In3ZnAsSe4 (P1) by hybrid DFT (HSE06) => volume per atom 28.3 Å³ per atom